Simulation summary

Within r²SCAN, Sn on Ge's site next to interstitial Li in diamond-cubic Ge (space group Fd-3m) (at the measured lattice, charge +1, C2v symmetry, local vibrational mode: the 3rd highest of 3) is found to have a kinetic energy distribution (KED) fraction for the Li atom in the defect of 0.77, a fraction of the mode's kinetic energy on a Ge atom 2.56 Å from the defect's Li atom (larger fraction of 2 such atoms) of 0.08, a kinetic energy fraction of the mode localized on the smaller contributor of the 2 Ge neighbors at 2.56 Å from the defect Li of 0.07 and a displacement angle θ relative to ⟨110⟩ (defect Li) of 4 degrees.

Within transition-state theory with Eckart tunneling on ωB97M-V//ωB97X-D3(BJ), the oxidative addition reaction Cu(acac)(g) + CH3CH2I(g) → Cu(C2H5)(acac)I(g) (acac: acetylacetonate) (remark: this method missed its lab check on rates; overstated, as the saddle lies below the reactants; may be far slower at low pressure; backside and radical paths weren't searched) is found to have a log10 rate constant (cm3 molecule-1 s-1, 100 °C, high-P limit) of -12.0, a log10 rate constant (cm3 molecule-1 s-1, 200 °C, high-P limit) of -12.6, a log10 rate constant (cm3 molecule-1 s-1, 300 °C, high-P limit) of -12.9 and a log10 rate constant (cm3 molecule-1 s-1, 400 °C, high-P limit) of -13.2.